Task: estimate the DFT-r2SCAN result for an O atom (neighbours Ga at 1.88 Å (which has 4 O), Zn at 2.02 Å (3 O), Zn at 2.06 Å (5 O), In at 2.34 Å (3 O); 2.62 Å from the defect) at an O vacancy (charge 0; the missing O was bonded to 1 In, 1 Ga and 1 Zn; nearest metals In at 1.6 Å, Ga at 1.6 Å, Zn at 2.7 Å, Zn at 3.1 Å and Ga at 3.4 Å) in amorphous InGaZnO4 (remark: not checked against measurements; a learned potential made the glass; with the core hole its sign may differ).
Answer: initial-state O 1s binding-energy shift (relative to its element's mean in the defect-free film) 0.52 eV and initial-state O 1s binding-energy shift (relative to the same atom without the defect) 0.62 eV